Computed values

Formula  Space group  System  Method  Remark  Result  measured
BaRh2Ga2  I4/mmm  -  r2SCAN, for the best-conducting or the mean polarisation  above a zero of ε1 at 0.40 eV that is too damped to count  lowest plasmon energy (best-conducting or mean polarization) 11.76 eV  -
wurtzite cadmium selenide  #186  -  r2SCAN+rVV10  -  G-modulus 14 GPa; Young's modulus (Y) 39 GPa  shear modulus = 15.3 GPa, Young's modulus = 42 GPa
HfZr3O  #221  -  DFT-r2SCAN  -  ξ_0 (clean limit, r2SCAN) 859 nm; clean-limit London penetration depth (r2SCAN) 51 nm; product λ⟨ω²⟩ of EPC constant and mean square phonon frequency 173 meV²; ω_log (r2SCAN) 16.2 meV  -
NaFe3Al9  C2/m  -  DFT-r2SCAN  -  E_form -0.15 eV/atom  -
TiMo3  #71  -  DFT-r2SCAN  -  net magnetization 0.00 μB per atom  -
tetragonal bismuth chloride oxide  #129  -  G₀W₀@r2SCAN (with r2SCAN's spin-orbit coupling added)  -  calculated E_g^dir (G0W0+SOC) 3.95 eV; lowest direct bandgap relative to the fundamental bandgap (one-shot GW with spin-orbit interaction) 0.28 eV  -
BaMg2O3  #164  -  DFT-r2SCAN  -  calculated density 5.09 g/cm^3; energy above the lowest-energy combination of other phases 331 meV per atom; cohesive energy per atom 4.90 eV/atom  -
Al8Se  #139  -  r2SCAN, from the optical spectrum  -  Drude plasma frequency 9.05 eV  -
Ca5Bi2Sb2  #64  -  G₀W₀@r2SCAN  -  G0W0 quasiparticle lifetime of electrons 2 eV above the Fermi level 9.1 fs; electron IMFP at 2 eV (G0W0) 1.65 nm; electron IMFP at 5 eV (G0W0) 0.4 nm; G0W0 hole lifetime at 2 eV 3.8 fs; G0W0 hole inelastic mean free path at 2 eV 0.9 nm  -
NiSb2O4  P42/mbc  -  Boltzmann equation in r2SCAN+U  without scattering by spins  r2SCAN+U Boltzmann-transport phonon thermal conductivity anisotropy factor (highest/lowest direction) at T = 300 K 1.46; κ_lat along the lowest-conductivity axis (T = 300 K, BTE, r²SCAN+U) 2.95 W/(m·K); κ_l,avg (300 K, phonon BTE, r2SCAN+U) 3.40 W/(m·K); r2SCAN+U direction-averaged lattice thermal conductivity κ_L for 20 nm grains at 300 K 1.83 W/(m·K)  -
GaAl2N3  #36  (010) facet  DFT-r2SCAN  -  γ_surf 2.23 J m⁻²  -
Al2CS  #122  -  DFT-HSE06  -  calculated smallest direct gap 2.52 eV  -
Pr2C2H  #11  spin-orbit: if heavy  DFT-r2SCAN  -  phonon-limited resistivity at 300 K along the most conductive direction (r2SCAN, with any spin-orbit correction) 20.84 μΩ cm; maximum-to-minimum directional resistivity ratio from r2SCAN with any spin-orbit coupling correction 5.90; Ziman resistivity ρ_e-ph at T = 77 K 5.21 μΩ cm; phonon-limited TCR at 300 K (r2SCAN, including any SOC correction) 0.419 % per K; Drude relaxation time at 300 K (r2SCAN, with any spin-orbit correction) 7.7 fs; Drude plasma energy at the r2SCAN level, with any correction for the spin-orbit interaction 4.00 eV  -
Li8CeO6  #148  -  DFT-HSE06  -  atomic volume 9.6 A^3/atom  -
Sc2TaC2  #15  -  the Boltzmann equation for a metal (on r2SCAN's electron-phonon coupling, with PBEsol's spin-orbit correction)  -  electron λ_mfp (300 K, r2SCAN, any SOC correction applied) 9.2 nm; r2SCAN electron-phonon resistivity at 300 K, SOC-corrected where applicable 28.61 μΩ cm; ρ(300 K) for 8 nm × 8 nm wire (r2SCAN, SOC-corrected where applicable) 53.3 μΩ cm; Drude relaxation time at 300 K (r2SCAN, with any spin-orbit correction) 23.1 fs; electrical resistivity anisotropy ratio (max/min) 2.38; minimum eigenvalue of the electron-phonon resistivity tensor ρ_e-ph at 300 K 19.31 μΩ cm  -
Ti6GaSb  #38  -  DFT-r2SCAN  -  bulk modulus B_0 121 GPa  -